PET-MAD-S 1.6 (machine-learned potential) gives TiCu2Ag2Al [Amm2] an E_f of -0.06 eV/atom. PET-MAD-S 1.6 (machine-learned potential) gives LiRhSe₂ (lithium rhodium selenide) [P3̄m1] an average volume per atom of 17.8 A^3/atom. DFT (PBEsol) gives Cd₄ZnS₄Se [R3m] a B_0 of 62 GPa. hybrid DFT (HSE06) predicts that the (112̄0) surface plane of Ca₂MgO₃ (calcium magnesium oxide) [P3̄m1] (9.7-Å-thick slab) has a specific surface energy of 1.50 J/m2. DFT (r2SCAN) gives the (100) surface of Ga4NPAs2 [I-42m] (10.6 Å film) an IP of 4.82 eV. DFT (PBEsol) gives the (100) surface plane of RbGdTe₄ (rubidium gadolinium telluride) [P4/nbm] (6.8-Å-thick slab) an IP of 4.82 eV. DFT-LDA predicts that intermetallic MgZrSn [P4/nmm] has a calculated energy gap of 0.00 eV. DFT (PBEsol) gives Au substituting for Hf in Hf2Ge [I4/mcm] (1 in 16) a DOS near E_F (about ±0.4 eV) of 0.550 states/eV per atom. DFT (r2SCAN) gives a sheet of WSTe (remark: doubtful) an IP of 5.86 eV. r²SCAN+SOC gives intermetallic TaNbW₁₄ [Cmmm] a DOS near E_F (about ±0.4 eV) of 0.354 states/eV per atom. v2-sregTM gives the (001) surface plane of Mn₂Ge (manganese germanide) [I4/mmm] (6.1-Å-thick slab) a DOS near E_F (about ±0.2 eV) of 0.441 states/eV per atom, a near-E_F spin polarization of 22.57 % and a maximum site-projected spin moment of 3.044 Bohr magnetons. hybrid DFT (HSE06) gives the (110) surface of WMnFeAl [F-43m] (6.2 Å film) (remark: doubtful) a work function φ of 4.87 eV. r²SCAN+rVV10 gives Fe7CoB4 [Amm2] a DOS near E_F (about ±0.4 eV) of 0.482 states/eV per atom, a near-E_F spin polarization of -46.47 % and a maximum site-projected spin moment of 2.647 Bohr magnetons. rSCAN gives Mg₄Zr₃TiO₁₂ (magnesium zirconium titanium oxide) [P1̄] (remark: doubtful: it includes the strain energy of another functional's geometry) an energy of mixing ΔE_mix (reference states: MgTiO₃ and MgZrO₃, both in space group Pnma) of 9.217 meV atom⁻¹. WC gives a neutral vacancy on the Ru sublattice in Ba₃Ru₂ZnO₉ (barium ruthenium zinc oxide) [P3̄m1] (30-atom simulation cell) a DOS near E_F (about ±0.4 eV) of 0.649 states/eV per atom. hybrid DFT (HSE06) gives a neutral vacancy on the Sr sublattice in SrScSb (strontium scandium antimonide) [P4/nmm] (pure-element reservoirs, 24-atom supercell) (remark: doubtful: it includes the strain energy of another functional's geometry) a defect formation energy of 1.69 eV. hybrid DFT (HSE06) gives neutral antisite Sn on the Zn sublattice in intermetallic Ca₂ZnSn [P4/mmm] (pure-element reservoirs, 32-atom supercell) (remark: doubtful: it includes the strain energy of another functional's geometry) a defect formation energy of -0.29 eV. hybrid DFT (HSE06) predicts that S substituting for Cl (next to 1 V) in K₂VCl₃F [Immm] (1 of 15 replaced) (remark: not the ground state) has an a of 4.120 Å, a lattice constant b of 5.000 Å, a lattice constant c of 16.17 Å, an average distance from the dopant site to its nearest neighbor of 2.232 Å and a volume change per atom of -0.552 %. HSEsol predicts that intermetallic Pd₃Cu₂ [P4/mmm] has a calculated energy gap of 0.00 eV. DD-r²SCANH predicts that Ru substituting for Ni in BaNiO₃ (barium nickel oxide) [P6₃mc] (1 of 6 replaced) has a calculated energy of the lowest unoccupied state relative to the highest occupied state of 1.317 eV, a total spin magnetic moment of the cell of 2 Bohr magnetons and a maximum site-projected spin moment of 1.463 Bohr magnetons. optB86b-vdW predicts that Al substituting for Ge (5-fold site) in LaNiGe₃ (lanthanum nickel germanide) [I4mm] (1 of 15 replaced) (remark: doubtful: it includes the strain energy of another functional's geometry) has a substitution energy of 0.05 eV. SevenNet-0+D3(BJ) (machine-learned potential) predicts that MgCdI₄ (magnesium cadmium iodide) [P2/m] has a VRH shear modulus G of 7.58 GPa, a Young's modulus (Voigt–Reuss–Hill average) of 19.78 GPa and a Poisson's ratio ν_H in the Hill approximation of 0.305. hybrid DFT (HSE06) gives Ga substituting for Pb (6-fold site) in Pb₂STe [Pmc2₁] (1 of 16 replaced) a substitution energy of 0.61 eV. DFT (r2SCAN) predicts that MgTi2O4 [Fd-3m] has a DOS near E_F (about ±0.4 eV) of 0.442 states/eV per atom, a near-E_F spin polarization of 76.99 % and a maximum site-projected spin moment of 0.702 Bohr magnetons.